transition-state theory on r2SCAN+rVV10 predicts that the reaction O-AlMeCl* + H2O2 → O-AlCl(OOH)* + CH4 (co-reactant's ligand exchange; following O-H* + AlMe2Cl → O-AlMeCl* + CH4; the grafted Al is bonded to one O and one OH of the surface) on hydroxylated α-cristobalite SiO2(101) (single silanols, 4.9 OH/nm²) (computational cell spanning 1.63 nm^2) (remark: this method missed its lab check on barriers) has a base-10 log of the elementary-step rate constant, in s⁻¹, from the adsorbed initial state at 400 °C of 5.2.